OH/H-terminated Si(100)-(2×1) (one of each per dimer, all OH on the same side of the row) after replacement of 3.4 OH per nm² by Cl, recoil ejection of SiCl from the surface, 1.18 nm² cell, 0 K, initial velocity along the outward normal given to the whole SiCl unit, which is anchored by 3 Si-Si bonds and whose Si sits 1.95 Å below the top atom; RPBE on r2SCAN geometries (remark: the same calculation in r2SCAN missed its lab check on differences between elements' cohesive energies); frozen-fragment dissociation energy for loss of neutral SiCl: 5.49 eV